{"formula": "elemental iron", "case": "film, in (001) orientation,, slab thickness of about 7 Å", "xc": "RPBE", "net magnetic moment [μB/atom]": 2.73}
{"formula": "Cd1 Mg4 O6 Zn1", "sg": "Cm, No. 8", "xc": "HSE03", "computed band gap [eV]": 3.59}
{"formula": "NbNiSi", "sg": "F-43m", "case": "(110) surface, 7.9 Å film", "xc": "r2SCAN", "remark": "doubtful", "density of states within about 0.2 eV of the Fermi level [states/eV per atom]": 0.351}
{"formula": "Zn2Mn3O8", "sg": "P63mc", "case": "neutral O vacancy (next to 3 Mn), 26-atom cell, from the pure elements", "xc": "PBE", "formation energy [eV]": 3.31}
{"formula": "Co1 Rh1(11-20)", "sg": "R-3m, No. 166", "case": "slab thickness = 7.8 Å", "xc": "PBE", "density of states within about 0.2 eV of the Fermi level [states/eV per atom]": 1.486, "spin polarisation near the Fermi level [%]": -20.05, "largest spin moment on one atom [μB]": 1.945}
{"formula": "ordered Si0.5Ge0.5", "sg": "P1, No. 1", "case": "V_Ge (q = 0) center (site 1 of 6), Si-rich limit, 24-atom supercell", "xc": "PBE", "remark": "doubtful: the cell, or its vacuum, may be too small for this result", "formation energy [eV]": 2.73}
{"formula": "Co1 Ge1 Ni1 Si1", "sg": "P4mm, No. 99", "xc": "LDA", "remark": "doubtful", "density of states within about 0.2 eV of the Fermi level [states/eV per atom]": 0.475}
{"formula": "La1 P12 Ru4", "sg": "Im-3, No. 204", "case": "Ru_P (q = 0) center, 34 atoms per supercell, pure elements as reference", "xc": "PBEsol", "formation energy [eV]": 3.32}